1. monoclinic AgSCN (#15): r2SCAN net magnetization 0.0 Bohr magnetons per atom